compound & symmetry & system & functional & result \\
\hline
Co7NiSi16 & Fm-3m & (100) surface, ending in Co3Ni over 8 Si & DFT (r2SCAN) & work function φ 3.90 eV \\
CdSbP & C2 & O on P's site & r²SCAN+rVV10 with HSE06 band edges & trap level Et − Ev (0/+) 0.70 eV; trap depth Ec − Et (0/+) 0.01 eV \\